Calculated properties

r²SCAN+rVV10 gives the etch step (*Si)2(*SiH)SiH + H2O2(g) → (*Si)2SiH(OH) + *SiH(OH) (H2O2 breaking the Si-Si dimer bond; biaxially strained by +2%) on H-terminated Si(100)-(2×1) (one H per dimer atom) (cell area 1.23 nm²) a change in the cell's outward dipole (after the step, with any gaseous product gone, from the surface before the step) of 0.06 e Å.
r²SCAN+rVV10 gives the etch step (*O)SiF3 + CF2(g) → SiF3-CF2-*O (CF2 inserting into the Si-O back bond; once the site has reacted with 1 HF) on amorphous SiO$_{2}$ with 4.1 × 10¹⁴ F atoms/cm² (at a site with one Si that starts bonded to F at 1.56, F at 1.57, F at 1.57 and O at 1.61 Å, whose 1.61 Å bond breaks, 1.45 nm² cell) (remark: one patch of a glass that a learned potential made; one site of one small amorphous model; the surface is metastable, as it has a lower form) a change in the cell's outward dipole (at the transition state, from the surface before the step) of -0.06 e Å and a change in the cell's outward dipole (with the products adsorbed, from the surface before the step) of -0.10 e Å.